Calculated properties

alpha-GeTe, neutral tellurium self-interstitial (Te_i), 32-atom cell; PBEsol; maximum displacement of a host atom from its unrelaxed position 2.807 Å
ordered WTe0.25S1.75, two-dimensional structure; HSE06 (remark: doubtful: the step to a band edge, which was taken from another method's bands, may not hold here); electron affinity χ 5.48 eV
Zn2SSe (R3m), neutral H interstitial, 28-atom cell; PBE; maximum displacement of a host atom from its unrelaxed position 0.554 Å
rhombohedral AlCu (R-3m), neutral interstitial nitrogen atom (N_i), 32-atom cell, Al-rich; PBE (remark: doubtful); formation energy 0.59 eV
Ta3AlC2 MAX phase, neutral carbon-on-aluminum antisite defect (C_Al), 48-atom cell, from the pure elements; SevenNet-l3i5 (machine-learned potential); formation energy 4.55 eV
monoclinic CsRbSnBr3I3 (C2); PET-OMAD-S (machine-learned potential); maximum zone-centre phonon frequency ω_max of the modelled cell 194.7 cm^-1
hexagonal Co3Ge2 (P-6m2); SevenNet-l3i5 (machine-learned potential); ΔHf -0.15 eV per atom
ZnAl2Se4 (C2); r²SCAN; a-axis length 7.880 Å; unit-cell parameter b 10.89 Å; lattice parameter c 5.571 Å; mass density 4.276 g/cm3; average nearest-neighbor distance ⟨dNN⟩ 2.408 Å; mean bond length at the Zn site for 4-fold coordination 2.469 Å; vs measured: ZnAl2Se4 (chalcopyrite type, I-4): density = 4.37 g/cm³
cubic TiNbCo4 (F-43m), nickel-for-cobalt substitution (Ni_Co), 1 in 16; LDA; density of states within about 0.4 eV of the Fermi energy 1.388 states/eV per atom
trigonal PdTeSe (P3m1), neutral palladium-on-selenium antisite defect (Pd_Se), 27-atom cell; PBE; density of states within about 0.4 eV of the Fermi energy 0.447 states/eV per atom
(001) tetragonal Li2PtF6 surface (P42/mnm), 9.2 Å film; PBEsol; E_vac − E_VBM 6.93 eV
monoclinic SbAsNb2O8 (Pm); PBE+D3(BJ); ΔHf -2.01 eV per atom
brucite-type H2NiO2, nitrogen-for-oxygen substitution (N_O), under +0.75% of biaxial strain in the (0001) plane, 16.7% N; HSE06 (remark: doubtful); computed largest spacing between adjacent energy levels near the Fermi level 3.049 eV; vs measured: H2NiO2 (P-3m1): optical gap = 3.7 eV (approximate, p-type, discharged electrode material, optical absorption)
trigonal CoAuCu2Sn4 (P3m1), indium-for-tin substitution (In_Sn) (next to 3 Co and 3 Cu), 25% In; PBE; density of states within about 0.4 eV of the Fermi energy 0.564 states/eV per atom
TaC (P63mc), neutral Ta interstitial, 32-atom cell; PBEsol; maximum displacement of a host atom from its unrelaxed position 0.605 Å
orthorhombic ordered YNi4Ga0.5Al0.5 (Cmmm), neutral interstitial carbon atom (C_i), 36-atom cell, from the pure elements; PBEsol; formation energy 1.69 eV
monoclinic ordered In0.625Al0.375P0.25Sb0.75 (Pm), silicon-for-phosphorus substitution (Si_P) (next to 3 Al and 1 In), 1 in 4; PBEsol; a-axis length 8.797 Å; unit-cell parameter b 4.350 Å; lattice parameter c 12.53 Å; mean distance between the dopant and its 4 nearest neighbours 2.503 Å; relative change in volume per atom 0.264 %
(001) face-centered cubic Cd surface, 6.8 Å film; PBE; computed electronic band gap 0.00 eV; vs measured: bulk Cd (P63/mmc): band gap = 0 eV (a metal, no gap)
orthorhombic Hf2TaC3 (Immm), neutral vacant carbon site (Va_C) (site 1 of 2), 30-atom cell, from the pure elements; PET-MAD-S 1.6 (machine-learned potential); formation energy 1.50 eV
rhombohedral ordered Na0.75Li0.25Br0.25Cl0.75 (R3m); PET-OMat-S (machine-learned potential); ΔHf -1.83 eV per atom
MgCd3O4 (Cm), (010) surface, 5.3 Å film; r²SCAN (remark: doubtful: it includes the strain energy of another functional's geometry); surface energy γ 1.01 J m-2
In3NAs2 (Imm2), (100) surface, 8.1 Å film; PBEsol; average nearest-neighbor distance ⟨dNN⟩ 2.289 Å; height difference between the highest and lowest nuclei in the film 6.963 Å; shortest interatomic distance d_min 2.075 Å
monoclinic ordered Ge1.5Si1.5N4 (C2), gallium-for-silicon substitution (Ga_Si) (site 2 of 2), 1 in 6; LDA; total spin moment ms of the cell 0.953 μB; maximum site-projected spin moment 0.068 μB
half-Heusler LuNiSb (F-43m), hafnium-for-lutetium substitution (Hf_Lu), 1 in 8; revPBE; computed largest spacing between adjacent energy levels near the Fermi level 0.340 eV; computed energy separation between the highest filled and lowest empty states 0.000 eV
CdFe2O4 (I41/amd), Cr substituting for Fe, 1 in 8; PBEsol (remark: doubtful: the moment doesn't fit the electron count, so bands are partly filled on this k-mesh); total spin moment ms of the cell 2.132 μB; maximum site-projected spin moment 3.725 μB
InP, (110)-oriented slab, about 10 Å thick, with Sb for the outermost P; HSE06@PBE; computed minimum direct band gap 1.073 eV
orthorhombic BaSrBi (Imm2); PBEsol; ΔHf -0.80 eV per atom
rhombohedral HfSiC2 (R3m), aluminum-for-silicon substitution (Al_Si), 1 in 7; PBEsol; a-axis length 3.312 Å; lattice parameter c 16.66 Å; mean distance between the dopant and its 4 nearest neighbours 2.107 Å; relative change in volume per atom 1.016 %
trigonal ordered InP0.5As0.5 (P3m1), sulfur-for-arsenic substitution (S_As) (site 2 of 3), 1 in 9; LDA; a-axis length 4.200 Å; lattice parameter c 20.54 Å; mean distance between the dopant and its 4 nearest neighbours 2.608 Å; relative change in volume per atom 0.171 %
InGa2P2Sb (I-4m2); PBEsol; mean atomic volume 24.5 A^3/atom
(100) rutile GeO2 surface (P42/mnm), 4.5 Å film; PBE; surface energy γ 0.78 J m-2
rhombohedral ordered In0.5GaAl0.5O3 (R3), cadmium-for-aluminum substitution (Cd_Al), 1 in 4; LAK (remark: doubtful: it includes the strain energy of another functional's geometry); substitution energy 7.29 eV